Computed values

At the r²SCAN level, HgBePO4 [Pna21] shows a density of states at the Fermi energy including spin-orbit interaction of 0.04 per eV per atom. According to r²SCAN, Au2BiMg3 [P4/mmm] has a density of states at the Fermi energy including spin-orbit interaction of 0.31 per eV per atom.